Calculated properties

When CHOH on acac-precovered Rh(111) (1.3 acac/nm²) (1.57 nm² cell, acac: acetylacetonate) is calculated with rev-vdW-DF2 (remark: this method missed its lab check on clean surfaces), the formation energy E_f with respect to gaseous CH₄, H₂O and H₂ is 0.93 eV.
We ran r²SCAN+rVV10//rev-vdW-DF2 on adsorbed CH₃C(CH₃)CH₃ on tetragonal WSi₂(112) (Si termination, 7.2 N/nm² preadsorbed) (surface cell area 1.24 nm²) (remark: the same calculation in rev-vdW-DF2 missed its lab check on clean surfaces; the surface itself rearranges) and found that its formation energy referenced to gas-phase CH₄ and H₂ is 1.39 eV and its ΔE_ads relative to the clean surface (positive = weaker adsorption) is -0.03 eV.